crystal & symmetry & system & theory & calculated band gap [eV] & measured \\
\hline
CuAuIn2 & P4/mmm & under an applied pressure of 10 GPa & WC & 0.00 & - \\
ordered In0.4Ga0.4Al0.2As & I-4m2 & - & HLE17 & 0.45 & - \\
NaAlAsH & P6_3mc & under an applied pressure of 3 GPa & DFT (PBEsol) & 1.80 & - \\
InGa3P3Sb & P3m1 & at 1 GPa & HSE06 hybrid DFT & 0.37 & - \\
SbO2At & Cmcm & +1% (001) biaxial strain & r2SCAN+D3(BJ) & 0.00 & - \\
TaNbGe & Fmmm & uniaxially strained by -2% along [001] & PBEsol+DMFT & 0.00 & - \\
delafossite YCuO2 & R-3m & uniaxially strained by -2% along [11-20] & HSE06 hybrid DFT & 3.86 & unstrained YCuO2 (phase not stated): optical gap = 3.5 eV \\
Ta3W2Ru & P4/mmm & - & optB88-vdW & 0.00 & - \\
TiPt2Se4Te2 & P-3m1 & uniaxially strained by +2% along [11-20], zero transverse strain & HSE06+D3(BJ) & 0.00 & - \\
Hf3S2Se2Te2 & P3m1 & -2.25% biaxial strain parallel to (0001), zero out-of-plane strain & HSE06+D3(BJ) & 0.00 & - \\
ordered Mg0.8Cd0.2O & C2/m & - & HSE06 hybrid DFT & 4.41 & - \\
NbMo2Si6 & C222 & - & HSE06 hybrid DFT & 0.00 & - \\